Q: What does mBEEF give for HfPtPd<sub>2</sub> in P4/mmm?
A: The calculated band gap is 0.00 eV.

Task: estimate the rev-vdW-DF2 result for PdCuAl<sub>2</sub> in P4/mmm.
Answer: density of states within about 0.2 eV of the Fermi level 0.213 states/eV per atom and mean Fermi velocity 10.99 10⁵ m/s